DFT-r2SCAN gives tetragonal Sm2BiO2 (space group I4/mmm) a states at the Fermi level per eV per atom of its element (Sm 5d) of 0.058, a states at the Fermi level per eV per atom of its element (Bi 6s) of 0.014, a states at the Fermi level per eV per atom of its element (Bi 6p) of 0.47 and a states at the Fermi level per eV per atom of its element (O 2p) of 0.013.

DFT-r2SCAN gives triclinic Ge14Si15P3 (space group P1) a states at the Fermi level per eV per atom of its element (Ge 4s) of 0.059, a states at the Fermi level per eV per atom of its element (Ge 4p) of 0.098, a states at the Fermi level per eV per atom of its element (Si 3p) of 0.11 and a states at the Fermi level per eV per atom of its element (P 3p) of 0.12.

DFT-r2SCAN gives tetragonal Tb2Fe3Si5 (space group P4/mnc) a states at the Fermi level per eV per atom of its element (Tb 5d) of 0.22, a states at the Fermi level per eV per atom of its element (Fe 3d) of 0.53 and a states at the Fermi level per eV per atom of its element (Si 3p) of 0.095.

DFT-r2SCAN predicts that tetragonal Ti2Fe4GaAl (space group P4/mmm) has a states at the Fermi level per eV per atom of its element (Ti 3d) of 0.20, a states at the Fermi level per eV per atom of its element (Fe 3d) of 1.02, a states at the Fermi level per eV per atom of its element (Ga 4s) of 0.014, a states at the Fermi level per eV per atom of its element (Ga 4p) of 0.090 and a states at the Fermi level per eV per atom of its element (Al 3p) of 0.072.

DFT-r2SCAN predicts that Sc2MoC3 (space group Pbam) has a states at the Fermi level per eV per atom of its element (Sc 3d) of 0.43, a states at the Fermi level per eV per atom of its element (Mo 4d) of 0.75 and a states at the Fermi level per eV per atom of its element (C 2p) of 0.14.

DFT-r2SCAN gives Au4In3Sn3 (space group P3m1) a states at the Fermi level per eV per atom of its element (Au 5d) of 0.089, a states at the Fermi level per eV per atom of its element (In 5s) of 0.11, a states at the Fermi level per eV per atom of its element (In 5p) of 0.27, a states at the Fermi level per eV per atom of its element (Sn 5s) of 0.091 and a states at the Fermi level per eV per atom of its element (Sn 5p) of 0.38.

DFT-r2SCAN gives rhombohedral Na4PaHf3S8 (space group R-3m) a states at the Fermi level per eV per atom of its element (Pa 6d) of 0.30, a states at the Fermi level per eV per atom of its element (Pa 5f) of 1.11, a states at the Fermi level per eV per atom of its element (Hf 5d) of 0.82 and a states at the Fermi level per eV per atom of its element (S 3p) of 0.067.

r2SCAN+rVV10 predicts that tetragonal La4GeSe3 (space group I4/mmm) has a states at the Fermi level per eV per atom of its element (La 5d) of 0.55, a states at the Fermi level per eV per atom of its element (La 4f) of 0.11, a states at the Fermi level per eV per atom of its element (Ge 4s) of 0.003, a states at the Fermi level per eV per atom of its element (Ge 4p) of 0.20 and a states at the Fermi level per eV per atom of its element (Se 4p) of 0.047.

r2SCAN+rVV10 predicts that orthorhombic BaScBi3 (space group Pbcm) has a states at the Fermi level per eV per atom of its element (Ba 5d) of 0.47, a states at the Fermi level per eV per atom of its element (Sc 3d) of 0.66, a states at the Fermi level per eV per atom of its element (Bi 6s) of 0.021 and a states at the Fermi level per eV per atom of its element (Bi 6p) of 0.43.

DFT-r2SCAN gives tetragonal Ag4Zn5Ga (space group P4/mmm) a states at the Fermi level per eV per atom of its element (Ag 4d) of 0.040, a states at the Fermi level per eV per atom of its element (Zn 3d) of 0.006, a states at the Fermi level per eV per atom of its element (Ga 4s) of 0.15 and a states at the Fermi level per eV per atom of its element (Ga 4p) of 0.28.

DFT-r2SCAN gives Ni21B6Sb2 (space group Fm-3m) a states at the Fermi level per eV per atom of its element (Ni 3d) of 0.69, a states at the Fermi level per eV per atom of its element (B 2p) of 0.20, a states at the Fermi level per eV per atom of its element (Sb 5s) of 0.14 and a states at the Fermi level per eV per atom of its element (Sb 5p) of 0.24.

DFT-r2SCAN gives Sr2Mg12Ag5 (space group R-3m) a states at the Fermi level per eV per atom of its element (Sr 4d) of 1.03 and a states at the Fermi level per eV per atom of its element (Ag 4d) of 0.026.